CCSD(T)//ωB97X-D3(BJ) run on the gas-phase dissociative electron attachment e⁻ + MgEt2 → MgEt + C2H5⁻ (remark: not checked against measurements) finished: thermodynamic threshold (T = 0 K) = 2.62 eV
PBE0-D3(BJ)//ωB97X-D3(BJ) run on gas-phase dissociative ionization e⁻ + CH2=CMeCOOMe → CH3OCO⁺ + CH3CCH2 + 2 e⁻, parent molecule: methyl methacrylate finished: thermodynamic threshold (T = 0 K) = 11.68 eV
B2GP-PLYP-D3(BJ)//ωB97X-D3(BJ) run on the gas-phase ion-pair formation e⁻ + La(OMe) → La⁺ + OCH3⁻ + e⁻ (remark: not checked against measurements; an atom's spin-orbit lowering may be too small) finished: thermodynamic threshold (T = 0 K) = 9.12 eV
B2GP-PLYP-D3(BJ)//ωB97X-D3(BJ) run on process GeCl(NH2)(g) + e⁻ → Ge(NH2)(g) + Cl⁺(g) + 2e⁻ (remark: not checked against measurements) finished: thermodynamic threshold (T = 0 K) = 17.04 eV
B2GP-PLYP-D3(BJ)//ωB97X-D3(BJ) run on gas-phase dissociative electron attachment e⁻ + AcOMe → CH3CO⁻ + OCH3, parent molecule: methyl acetate (remark: not checked against measurements) finished: thermodynamic threshold (T = 0 K) = 3.89 eV
B2GP-PLYP-D3(BJ)//ωB97X-D3(BJ) run on gas-phase ion-pair formation e⁻ + CuCp(SMe2) → Cu(SMe2)⁺ + Cp⁻ + e⁻ (remark: not checked against measurements) finished: thermodynamic threshold (T = 0 K) = 7.32 eV
r2SCAN-D4//ωB97X-D3(BJ) run on gas-phase negative ion formation via e⁻ + GaF2Cl → GaFCl + F⁻ (remark: not checked against measurements) finished: thermodynamic threshold (T = 0 K) = 1.79 eV
ωB97M-V//ωB97X-D3(BJ) run on gas-phase DEA reaction BClI2 + e⁻ → BI2⁻ + Cl (remark: not checked against measurements) finished: thermodynamic threshold (T = 0 K) = 3.10 eV
PBE0-D3(BJ)//ωB97X-D3(BJ) run on dissociative (e,2e) ionization of gas-phase C2F5COF to FCO⁺ and neutral C2F5, parent molecule: pentafluoropropionyl fluoride finished: thermodynamic threshold (T = 0 K) = 12.98 eV
B2GP-PLYP-D3(BJ)//ωB97X-D3(BJ) run on gas-phase electron–Mo(O)H collision process yielding the MoO⁺ fragment ion, a neutral H atom and 2 free electrons (remark: not checked against measurements; a ground state's spin is unsure) finished: thermodynamic threshold (T = 0 K) = 10.32 eV
CCSD(T)//ωB97X-D3(BJ) run on the gas-phase ion-pair formation e⁻ + SiH3(CF3) → SiH2(CF3)⁺ (rearranged) + H⁻ + e⁻ (remark: not checked against measurements) finished: thermodynamic threshold (T = 0 K) = 9.89 eV
r2SCAN-D4//ωB97X-D3(BJ) run on gas-phase dissociative electron attachment e⁻ + SiCl3(NMe2) → SiCl3 + NMe2⁻ (remark: not checked against measurements) finished: thermodynamic threshold (T = 0 K) = 3.37 eV
B2GP-PLYP-D3(BJ)//ωB97X-D3(BJ) run on formation of the AsO⁺/Cl⁻ ion pair in electron collisions with free AsOCl molecules (remark: not checked against measurements) finished: thermodynamic threshold (T = 0 K) = 8.12 eV
CCSD(T)//ωB97X-D3(BJ) run on gas-phase electron–RhF(CO)2 collision process yielding the Rh(CO)2⁺ fragment ion, a neutral F atom and 2 free electrons (remark: not checked against measurements; a ground state's spin is unsure) finished: thermodynamic threshold (T = 0 K) = 12.27 eV
ωB97M-V//ωB97X-D3(BJ) run on gas-phase DEA reaction SnClBr2 + e⁻ → SnBr2⁻ + Cl (remark: not checked against measurements) finished: thermodynamic threshold (T = 0 K) = 0.22 eV
CCSD(T)//ωB97X-D3(BJ) run on gas-phase DEA process e⁻ + Ru(O2CH) → Ru + O2CH⁻ (remark: not checked against measurements; an atom's spin-orbit lowering may be too small) finished: thermodynamic threshold (T = 0 K) = 0.29 eV
ωB97M-V//ωB97X-D3(BJ) run on reaction C3H6(g) + e⁻ → C2H3(g) + CH3⁻(g), parent molecule: propene (remark: not checked against measurements) finished: thermodynamic threshold (T = 0 K) = 4.28 eV
B2GP-PLYP-D3(BJ)//ωB97X-D3(BJ) run on the gas-phase dissociative ionization e⁻ + SeBr(NH2) → SeBr⁺ + NH2 + 2 e⁻ (remark: not checked against measurements) finished: thermodynamic threshold (T = 0 K) = 11.52 eV
ωB97M-V//ωB97X-D3(BJ) run on dissociative electron ionisation of isolated Ir(NH3) (products: Ir, NH3⁺, 2 e⁻) (remark: not checked against measurements) finished: thermodynamic threshold (T = 0 K) = 11.11 eV
PBE0-D3(BJ)//ωB97X-D3(BJ) run on gas-phase electron–RuCl3Br collision process yielding the RuCl2Br⁺ fragment ion, a neutral Cl atom and 2 free electrons (remark: not checked against measurements; a ground state's spin is unsure) finished: thermodynamic threshold (T = 0 K) = 11.78 eV
r2SCAN-D4//ωB97X-D3(BJ) run on formation of the ZrCl2(O2CH)⁺/Cl⁻ ion pair in electron collisions with free ZrCl3(O2CH) molecules (remark: not checked against measurements) finished: thermodynamic threshold (T = 0 K) = 8.19 eV
ωB97M-V//ωB97X-D3(BJ) run on gas-phase dissociative ionization e⁻ + SnEt3Cl → SnEt2Cl + C2H5⁺ + 2 e⁻ (remark: not checked against measurements) finished: thermodynamic threshold (T = 0 K) = 10.74 eV
r2SCAN-D4//ωB97X-D3(BJ) run on gas-phase dissociative electron attachment e⁻ + AsH2Me → AsH2⁻ + CH3 (remark: not checked against measurements) finished: thermodynamic threshold (T = 0 K) = 1.28 eV
PBE0-D3(BJ)//ωB97X-D3(BJ) run on the gas-phase ion-pair formation e⁻ + ZnCl(OAc) → ZnCl⁻ + OAc⁺ (rearranged) + e⁻ (remark: not checked against measurements) finished: thermodynamic threshold (T = 0 K) = 9.95 eV